Calculated properties

- Li₄OBrCl (space group Cmcm): LDA energy of mixing from Li4OBr2 and Li4OCl2 in the I4/mmm structure 5.783 meV/atom